Within DFT (r2SCAN), triclinic Hg2Cu4Si2Te7S (space group #1) is found to have a me* of 0.10 mₑ.
Within r2SCAN+rVV10, CdBr2 (space group R-3m) is found to have a me* of 0.28 mₑ.
Sr6AsPSb2 (space group Pmm2) was studied in DFT-PBEsol, where its me* equals 0.42 mₑ.
monoclinic yttrium gallium aluminum nitride (Y3GaAl3N7) (space group #8) was studied in mBJ, where its me* equals 0.42 mₑ.
Within DFT (r2SCAN), monoclinic Al2SeS2 (space group #9) is found to have a me* of 0.40 mₑ.
cubic Mg-Zr-Ir-Al compound MgZrIrAl (space group #216) was studied in HSEsol, where its me* equals 1.12 mₑ.
Within DFT (r2SCAN), monoclinic titanium ruthenium bismuth arsenide (Ti2Ru3BiAs) (space group #8) is found to have a me* of 0.41 mₑ.
Within LDA (VWN), cubic strontium yttrium oxide (SrY2O4) (space group #227) is found to have a me* of 0.43 mₑ.